First-principles data

Q: What does PBEsol+D3(BJ) give for NaCuSe (space group P4/nmm)?
A: The computed band-gap energy is 0.21 eV.

Task: estimate the DFT-PBEsol result for orthorhombic SrCaTiMnO₆ (space group #47) ((001) biaxial strain, ε∥ = +1.5%, ε⊥ = 0).
Answer: magnetic moment 0.30 μ_B/atom

Q: What does DFT (LDA) give for orthorhombic tantalum niobium carbide (Ta₃NbC₄) (space group #25) (+1% axial strain in the [001] direction)?
A: The density of states within about 0.2 eV of the Fermi energy is 0.796 states/eV per atom, the strain energy Es is 1.636 meV atom⁻¹ and the stress along the uniaxial loading direction (positive for tension) is 4.665 GPa.

Task: estimate the DFT-PBE result for hexagonal NbCu intermetallic (space group #194).
Answer: ⟨vF⟩ 2.631 10⁵ m/s, isotropic shear modulus μ (Hill approximation) 27.54 GPa, polycrystalline Young's modulus (Hill) 77.84 GPa, single-crystal elastic constant C11 171.8 GPa, single-crystal elastic constant C12 155.0 GPa and single-crystal elastic constant C13 119.5 GPa

Task: estimate the DFT-PBEsol result for cubic lithium niobium sulfide (Li₃NbS₄) (space group #215) ((001) biaxial strain, ε = +0.75%) (remark: doubtful).
Answer: CBM effective mass 1.84 m_0

Task: estimate the r2SCAN+rVV10 result for tetragonal BiNiO₂S (space group #99).
Answer: density of states within about 0.2 eV of the Fermi energy 0.521 states/eV per atom, spin polarization around the Fermi energy 10.62 % and max. atomic spin moment ms 1.081 Bohr magnetons

Task: estimate the DFT-PBE result for La4Zr3O12 (space group R-3).
Answer: computed band-gap energy 3.99 eV

Q: What does PBE0 give for hexagonal Mo₂SSeTe₂ (space group #187) (P6̄m2 configuration, 0% heteroatomic pairs) (remark: doubtful: it includes the strain energy of another functional's geometry)?
A: The energy relative to the ordered P3m1 structure is 2.928 meV atom⁻¹.

Task: estimate the DFT-PBE result for gamma-Si₃N₄ (space group #227).
Answer: a-axis length 7.788 Å, crystal density 3.946 g/cm3 and mean NN distance 1.816 Å
As measured, it has a = 7.734 Å (γ (cubic spinel), synchrotron radiation) and a density of 3.93 g/cm³ (γ, structural data).

Q: What does PET-OMAD-S (machine-learned potential) give for a 2D sheet of tungsten sulfide (WS₂) (+1.5% equibiaxial in-plane strain) (remark: without LO-TO splitting)?
A: The ω_max(Γ) is 424 cm-1.

Q: What does DFT-PBEsol give for rhombohedral gallium aluminum oxide (GaAlO₃) (space group #161) ((0001) biaxial strain, ε = +2.4%)?
A: The cell volume per atom is 9.4 Å3/atom.

Q: What does PET-OMAD-S (machine-learned potential) give for HgSiNAs (space group P3m1)?
A: The lowest ω_opt(Γ) (< 0 if imaginary) is 56.78 cm-1.

Q: What does DFT-PBE give for monoclinic iron cobalt boride (FeCoB₂) (space group #11) (+1.5% axial strain in the [010] direction)?
A: The cell volume per atom is 7.9 Å3/atom.

Task: estimate the DFT (LDA) result for a 2D sheet of BiSbS₃.
Answer: computed direct gap Eg,dir 1.215 eV

Q: What does DFT-PBE give for a 2D sheet of CoCrS₂Br₂ (+1% equibiaxial in-plane strain) (remark: doubtful)?
A: The density of states within about 0.2 eV of the Fermi energy is 0.213 states/eV per atom and the spin polarization around the Fermi energy is 40.11 %.

Q: What does DFT (r2SCAN) give for monoclinic Cu₃PS₄ (space group #6) ((001) biaxial strain, ε∥ = +1.6%, ε⊥ = 0)?
A: The density of states within about 0.2 eV of the Fermi energy is 0.411 states/eV per atom, the strain energy Es is 5.012 meV atom⁻¹ and the average in-plane stress (tensile positive) is 2.977 GPa.